First-principles data

compound  symmetry  case  method  remark  specific surface energy [J m-2]
KSbTeO6  P-31c  (0001) surface  r²SCAN  -  0.4
B8 Ga1 Ni9  Cmcm  (010) face, NM calculation  r²SCAN  -  2.0
La1 Pd3 Pt2  Cmmm  (021) face  LDA  -  1.9
KAg2Te2  I4/mmm  (001) surface  r2SCAN+rVV10  -  0.3
Pb4 Sn1 Te5  I4/mmm  (114) face  r2SCAN+rVV10  -  0.4
Cu3(AsO4)2  P-1  (10-1) surface  r²SCAN  -  0.8
CaZn2Al2  I4/mmm  (110) surface  r2SCAN+rVV10  -  1.3
Ho1 Rh2  Fd-3m  (100) face  r²SCAN  -  1.9
pyrochlore gadolinium hafnate  -  (111) face  r²SCAN  may be polar  1.6
As8 B15 In1 P8  C2  (110) face  r²SCAN  may be polar  1.5
B4 Re1 U1  Pbam  (041) face  r2SCAN+rVV10  -  2.9
Rb2SeCl4  P4/mmm  (100) surface  r²SCAN  -  0.2
B1 C1 Sc1  P6_3/mmc  (0001) face  r²SCAN  -  2.4
La5 O2 Zn2  Ima2  (310) face  r2SCAN+rVV10  -  1.0
Hf2N  P42/mnm  (210) surface  r2SCAN+rVV10  -  2.5
Cu1 In1 Pd2  I4/mmm  (112) face  r²SCAN  -  1.3
Ti9C2N4  P-3c1  (10-12) surface  PBEsol  -  2.4
Pd16 S7  I-43m  (111) face  RPBE  -  0.7
Co1 In31 Se16 Sn16  P2  (100) face  r2SCAN+rVV10  -  0.6
Hg1 S2 Zn1  R3m  (10-14) face  r2SCAN+rVV10  -  0.5
CGGG garnet  -  (110) face  r²SCAN  -  1.6
CuGa2Te4  I-4  (100) surface  r²SCAN  -  0.3
Eu2SiO4  Pnma  (101) surface  r²SCAN  -  0.7
As1 O3 Sc1  R3c  (10-17) face  r²SCAN  perhaps lowered by a distortion  0.2
scheelite-type barium tungsten oxide  I4_1/a  (112) face  r2SCAN+rVV10  -  0.7
Co1 Ni7 Si8  P-1  (1-10) face, NM calculation  r²SCAN  -  1.9
antiperovskite La3InN  Pm-3m  (110) face  r2SCAN+rVV10  -  1.2
As1 Er1 Te1  Pnma  (102) face  r2SCAN+rVV10  -  0.9
Heusler Cu2TiIn  Fm-3m  (210) face  r²SCAN  -  1.7
Rh3 Ti4  R-3  (10-10) face  r²SCAN  -  2.0
Ag2CdGeTe3Se  Cm  (110) surface  r2SCAN+rVV10  perhaps lowered by a distortion  0.4
vanadium antimonate (VSbO4)  I4_1md  (100) face  r²SCAN  -  0.9